crystal	symmetry	method	result
rhombohedral Ca2OS	R-3m	DFT (r2SCAN)	density 2.926 g/cm³; mean distance to the nearest neighbour 2.575 Å; lattice constant a 3.701 Å; lattice constant c 18.40 Å; mean distance from the Ca site to its 6 nearest neighbours 2.635 Å
tetragonal TaCo2Si3	P-4m2	DFT (r2SCAN)	density 7.670 g/cm³; mean distance to the nearest neighbour 2.374 Å; lattice constant a 3.850 Å; lattice constant c 5.596 Å; mean distance from the Ta site to its 4 nearest neighbours 2.397 Å